Computed values

1. amorphous HfO2 with 6.7 OH per nm², reaction O-H* + HfCl4 → O-HfCl3* + HCl at a full inhibitor layer of 1-hexyne (bound by BuCCH + OH* → C6H9* + H2O; 5.0 per nm²), less one molecule per cell,, 1.19 nm² cell, gas at 10 Pa: transition-state theory on HSE06-D3(BJ)//r²SCAN+rVV10 (remark: not checked against measurements; from a constrained structure, not a true saddle; one patch of a glass that a learned potential made; the separated products may be too high; the true top may be higher; with estimated vibrations) log10 of the net rate per site in s⁻¹, ignoring competing reactions (150 °C) 4.1, log10 of the net rate per site in s⁻¹, ignoring competing reactions (250 °C) 3.6, log10 of the net rate per site in s⁻¹, ignoring competing reactions (350 °C) 2.9
2. pristine (100) surface of TiN, reaction Ru(cymene)(chd) → Ru(cymene)* + chd* (Ru(cymene)(chd) = (1,3-cyclohexadiene)(p-cymene)ruthenium) at a full inhibitor layer of aniline (bound by aniline → C6H6N* + ½ H2; 4.5 per nm²), less one molecule per cell,, 1.78 nm² cell, gas at 10 Pa: transition-state theory on rev-vdW-DF2//r²SCAN+rVV10 (remark: not checked against measurements; a structure isn't fully relaxed; from a constrained structure, not a true saddle; its electronic state is in doubt; the final products' energy is unknown; the inhibitors move aside, over an unknown barrier; with estimated vibrations) log10 of the net rate per site in s⁻¹, ignoring competing reactions (150 °C) -61.9, log10 of the net rate per site in s⁻¹, ignoring competing reactions (250 °C) -50.6, log10 of the net rate per site in s⁻¹, ignoring competing reactions (350 °C) -42.8
3. W (110), bare, reaction Hf(NMe2)4 → Hf(NMe2)3* + NMe2* (Hf(NMe2)4 = tetrakis(dimethylamido)hafnium) at a full inhibitor layer of dichlorodimethylsilane (bound by SiMe2Cl2 → SiC2H6* + 2 Cl*; 2.0 per nm²), 1.48 nm² cell, gas at 10 Pa: transition-state theory on optB88-vdW//r²SCAN+rVV10 (remark: not checked against measurements; the inhibitors move aside, over an unknown barrier; the product can fall back, so it assumes a further step that takes 1 s; with estimated vibrations) log10 of the net rate per site in s⁻¹, ignoring competing reactions (150 °C) -5.7, log10 of the net rate per site in s⁻¹, ignoring competing reactions (250 °C) -7.6, log10 of the net rate per site in s⁻¹, ignoring competing reactions (350 °C) -9.5
4. bare Cu(111), reaction HfCp(NMe2)3 → Hf(C5H5)(NMe2)2* + NMe2* (HfCp(NMe2)3 = (cyclopentadienyl)tris(dimethylamido)hafnium) at a full inhibitor layer of isopropanol (bound by iPrOH → C3H7O* + ½ H2; 3.4 per nm²), 1.48 nm² cell, gas at 10 Pa: transition-state theory on optB88-vdW//r²SCAN+rVV10 (remark: not checked against measurements; the inhibitors move aside, over an unknown barrier; the product can fall back, so it assumes a further step that takes 1 s; with estimated vibrations) log10 of the net rate per site in s⁻¹, ignoring competing reactions (150 °C) -32.9, log10 of the net rate per site in s⁻¹, ignoring competing reactions (250 °C) -29.9, log10 of the net rate per site in s⁻¹, ignoring competing reactions (350 °C) -27.8
5. amorphous SiO2 with 4.1 OH per nm², reaction O-[C3H9Si]* + Ir(MeCp)(chd) → O-Ir(chd)* + [C3H9Si]MeCp (Ir(MeCp)(chd) = (1,3-cyclohexadiene)(methylcyclopentadienyl)iridium) at a full inhibitor layer of (dimethylamino)trimethylsilane (bound by SiMe3(NMe2) + H* → SiC3H9* + C2H7N; 2.8 per nm²), less one molecule per cell,, 1.45 nm² cell, gas at 10 Pa: transition-state theory on HSE06-D3(BJ)//r²SCAN+rVV10 (remark: not checked against measurements; from a constrained structure, not a true saddle; one patch of a glass that a learned potential made; the final products' energy is unknown; the slab has a lower form; with estimated vibrations) log10 of the net rate per site in s⁻¹, ignoring competing reactions (150 °C) -36.2, log10 of the net rate per site in s⁻¹, ignoring competing reactions (250 °C) -29.6, log10 of the net rate per site in s⁻¹, ignoring competing reactions (350 °C) -25.1
6. amorphous Si3N4 surface with 4.3 F atoms and 4.3 NH groups per nm², reaction N-H* + Ru(EtCp)2 → N-Ru(EtCp)* + EtCpH (Ru(EtCp)2 = bis(ethylcyclopentadienyl)ruthenium), 1.16 nm² cell, gas at 10 Pa: transition-state theory on ωB97M-V//r²SCAN+rVV10 (remark: r2SCAN+rVV10 missed its lab check on sticking probabilities; crowded by its periodic images; its edge-sharing tetrahedra may be unusually reactive; one patch of a glass that a learned potential made; the product can fall back, so it assumes a further step that takes 1 s; the slab has a lower form) log10 of the net rate per site in s⁻¹, ignoring competing reactions (150 °C) -23.9, log10 of the net rate per site in s⁻¹, ignoring competing reactions (250 °C) -18.8, log10 of the net rate per site in s⁻¹, ignoring competing reactions (350 °C) -15.7, log10 of the net rate per site in s⁻¹, ignoring competing reactions (450 °C) -13.6
7. Ru (0001), bare, reaction [C4H11O3Si]* + HfCl4 → Cl* + [C4H11O3Si]HfCl3* at a full inhibitor layer of butyltrihydroxysilane (bound by Si(nBu)(OH)3 → SiC4H11O3* + ½ H2; 5.1 per nm²), less one molecule per cell,, 1.57 nm² cell, gas at 10 Pa: transition-state theory on rev-vdW-DF2//r²SCAN+rVV10 (remark: not checked against measurements; a higher saddle may lie on the way; from a constrained structure, not a true saddle; the product can fall back, so it assumes a further step that takes 1 s; the reference layer relaxed to a lower form; the top may be a constrained point on the way into the layer; with estimated vibrations) log10 of the net rate per site in s⁻¹, ignoring competing reactions (150 °C) -7.2, log10 of the net rate per site in s⁻¹, ignoring competing reactions (250 °C) -6.3, log10 of the net rate per site in s⁻¹, ignoring competing reactions (350 °C) -7.1
8. Mo (110), bare, reaction C8H20NSi* → CH2* + C7H18NSi* at a full inhibitor layer of butyl(dimethylamino)dimethylsilane (bound by SiMe2(nBu)(NMe2) → SiC8H20N* + ½ H2; 2.0 per nm²), 1.54 nm² cell: transition-state theory on r²SCAN+rVV10 (remark: this method missed its lab check on layers' densities and losses; an unconfirmed saddle; faster ways of decomposing weren't searched; the product can fall back, so it assumes a further step that takes 1 s; the products may lie far above their lowest places; with estimated vibrations) log10 of the net rate per site in s⁻¹, ignoring competing reactions (150 °C) 3.6, log10 of the net rate per site in s⁻¹, ignoring competing reactions (250 °C) 2.9, log10 of the net rate per site in s⁻¹, ignoring competing reactions (350 °C) 2.4, log10 of the net rate per site in s⁻¹, ignoring competing reactions (450 °C) 2.1
9. amorphous Al2O3 with 7.2 OH per nm², carrying the product of O-H* + MoCp2H2 → O-MoH2(C5H5)* + CpH, reaction MoH2(C5H5)* + H2 → MoH3(C5H5)* + H* (with that H on an atom that held the fragment), 1.11 nm² cell, gas at 10 Pa: transition-state theory on HSE06-D3(BJ)//r²SCAN+rVV10 (remark: not checked against measurements; one patch of a glass that a learned potential made; the product can fall back, so it assumes a further step that takes 1 s; the slab has a lower form) log10 of the net rate per site in s⁻¹, ignoring competing reactions (150 °C) -16.8, log10 of the net rate per site in s⁻¹, ignoring competing reactions (250 °C) -15.6, log10 of the net rate per site in s⁻¹, ignoring competing reactions (350 °C) -14.8, log10 of the net rate per site in s⁻¹, ignoring competing reactions (450 °C) -14.2
10. OH-terminated wz-CoO(0001), 5.7 bridge-bonded OH per nm², a model for cobalt's native oxide, reaction Ru(tmm)(CO)3 → C7H5O3Ru* + H* (by C-H scission, and then H2O leaves to the gas; Ru(tmm)(CO)3 = tricarbonyl(trimethylenemethane)ruthenium) at a full inhibitor layer of 3-hexyne (bound by hexyne + H* → C6H11*; 2.8 per nm²), 1.40 nm² cell, gas at 10 Pa: transition-state theory on HSE06-D3(BJ)//r²SCAN+rVV10 (remark: not checked against measurements; an unconfirmed saddle; with estimated vibrations) log10 of the net rate per site in s⁻¹, ignoring competing reactions (150 °C) -39.2, log10 of the net rate per site in s⁻¹, ignoring competing reactions (250 °C) -31.2, log10 of the net rate per site in s⁻¹, ignoring competing reactions (350 °C) -25.7